Computed values

isotropic Eliashberg theory in r2SCAN predicts that ErPd5As in P4/mmm has a superconducting T_c within the isotropic approximation to Eliashberg theory of 0.0 K.
isotropic Eliashberg theory in r2SCAN predicts that SnRhZr in F-43m has a superconducting T_c within the isotropic approximation to Eliashberg theory of 10.8 K.
isotropic Eliashberg theory in PBEsol predicts that Mg3B5C in P-6m2 has a superconducting T_c within the isotropic approximation to Eliashberg theory of 2.8 K.
isotropic Eliashberg theory in PBEsol gives In8CuTc2 in P4/mmm a superconducting T_c within the isotropic approximation to Eliashberg theory of 0.6 K.
isotropic Eliashberg theory in r2SCAN gives 413 MAX phase Ti4AlN3 a superconducting T_c within the isotropic approximation to Eliashberg theory of 0.0 K.
isotropic Eliashberg theory in r2SCAN gives InTb2Ge2 in P4/mbm a superconducting T_c within the isotropic approximation to Eliashberg theory of 1.7 K.
isotropic Eliashberg theory in r2SCAN gives NbTi2C2 in C2/c a superconducting T_c within the isotropic approximation to Eliashberg theory of 0.6 K.
isotropic Eliashberg theory in r2SCAN predicts that Chevrel phase Mo6CaS8 has a superconducting T_c within the isotropic approximation to Eliashberg theory of 23.7 K. Measurements on it find a superconducting temperature of 8 K (Chevrel phase).
isotropic Eliashberg theory in PBEsol predicts that La3Mg in P4/mmm has a superconducting T_c within the isotropic approximation to Eliashberg theory of 7.3 K.
isotropic Eliashberg theory in PBEsol gives NbCaN2 in R-3m a superconducting T_c within the isotropic approximation to Eliashberg theory of 19.3 K.
isotropic Eliashberg theory in r2SCAN predicts that TiNbCu in P4/nmm (spin-orbit: if heavy) has a superconducting T_c within the isotropic approximation to Eliashberg theory of 4.4 K.
isotropic Eliashberg theory in r2SCAN gives MgY2La in R-3m (spin-orbit: if heavy) a superconducting T_c within the isotropic approximation to Eliashberg theory of 2.3 K.
isotropic Eliashberg theory in r2SCAN gives ZnNdSi in P-6m2 a superconducting T_c within the isotropic approximation to Eliashberg theory of 0.7 K.
isotropic Eliashberg theory in r2SCAN predicts that Ag2Pd6P in Fm-3m has a superconducting T_c within the isotropic approximation to Eliashberg theory of 0.0 K.
isotropic Eliashberg theory in r2SCAN predicts that YC in C2/m has a superconducting T_c within the isotropic approximation to Eliashberg theory of 2.6 K.
isotropic Eliashberg theory in r2SCAN gives Mo2W6V3 in C2/m a superconducting T_c within the isotropic approximation to Eliashberg theory of 0.0 K.
isotropic Eliashberg theory in r2SCAN gives Zr8N7 in Fm-3m a superconducting T_c within the isotropic approximation to Eliashberg theory of 8.7 K.
isotropic Eliashberg theory in PBEsol predicts that TiNb4 in I4/m has a superconducting T_c within the isotropic approximation to Eliashberg theory of 18.0 K.
isotropic Eliashberg theory in r2SCAN predicts that Zn2Mg3Ba in P6/mmm (spin-orbit: if heavy) has a superconducting T_c within the isotropic approximation to Eliashberg theory of 1.1 K.
isotropic Eliashberg theory in r2SCAN gives Zn2Ba3LiSi3 in P-62m (spin-orbit: if heavy) a superconducting T_c within the isotropic approximation to Eliashberg theory of 0.1 K.
isotropic Eliashberg theory in r2SCAN gives VTc4Si3 in I4/mcm (spin-orbit: if heavy) a superconducting T_c within the isotropic approximation to Eliashberg theory of 19.4 K.
isotropic Eliashberg theory in r2SCAN gives NbGe in Pnma (spin-orbit: if heavy) a superconducting T_c within the isotropic approximation to Eliashberg theory of 11.9 K.
isotropic Eliashberg theory in r2SCAN predicts that Li2RhH3 in Immm (spin-orbit: if heavy) has a superconducting T_c within the isotropic approximation to Eliashberg theory of 0.7 K.
Eliashberg theory (on r2SCAN's linear response, with PBEsol's spin-orbit correction) gives InHf6Sb in Pm-3 (spin-orbit: if heavy) a superconducting T_c within the isotropic approximation to Eliashberg theory of 4.6 K, an anisotropic Eliashberg Tc with the r2SCAN functional (incl. SOC correction, if any) of 5.0 K, an electron-phonon interaction constant λ of 0.88, a logarithmic average phonon frequency ω_log in r2SCAN, including any spin-orbit correction of 9.0 meV, a Sommerfeld constant from r2SCAN with any spin-orbit coupling correction included of 36.72 mJ/(mol K²) and a London magnetic penetration depth of the defect-free crystal (r2SCAN plus any SOC correction) of 75 nm.
isotropic Eliashberg theory in r2SCAN predicts that TiAl7 in P4/nmm (spin-orbit: if heavy) has a superconducting T_c within the isotropic approximation to Eliashberg theory of 0.1 K.
isotropic Eliashberg theory in r2SCAN predicts that ScTb2Se3 in P-3m1 has a superconducting T_c within the isotropic approximation to Eliashberg theory of 6.3 K.
isotropic Eliashberg theory in r2SCAN predicts that ReNb5Ti4 in P4/m has a superconducting T_c within the isotropic approximation to Eliashberg theory of 11.2 K.
isotropic Eliashberg theory in r2SCAN predicts that Sc4S3 in R-3m (spin-orbit: if heavy) has a superconducting T_c within the isotropic approximation to Eliashberg theory of 0.1 K.
isotropic Eliashberg theory in r2SCAN gives NbZrC2 in P-3m1 (spin-orbit: if heavy) a superconducting T_c within the isotropic approximation to Eliashberg theory of 9.0 K.
isotropic Eliashberg theory in r2SCAN predicts that TiNb2Cu in P4/nmm has a superconducting T_c within the isotropic approximation to Eliashberg theory of 9.7 K.
isotropic Eliashberg theory in r2SCAN predicts that Li2MgB2 in R-3m (spin-orbit: if heavy) has a superconducting T_c within the isotropic approximation to Eliashberg theory of 1.7 K.
isotropic Eliashberg theory in r2SCAN predicts that InY3N2 in P6_3/mmc (spin-orbit: if heavy) has a superconducting T_c within the isotropic approximation to Eliashberg theory of 1.1 K.